r2SCAN run on BiScO3 in R-3 finished: distance to the next valence band = 0.17 eV